Computed values

near-interface Si dangling bond with three O neighbours in SiO2/Si(001) (model 4), 3.8 Å into the amorphous SiO2 from interface 1, total charge +1, reaction: Si-H + H on an anion → bare Si + H2 by r2SCAN meta-GGA (remark: one path at one site in one model; the bonds that change differ from those named; the reactants have a lower arrangement; the same calculation in HSE06 missed its lab check) -> energy of the initial state with respect to a lone neutral dangling bond, a free H2 molecule and a hole at the Si VBM -0.58 eV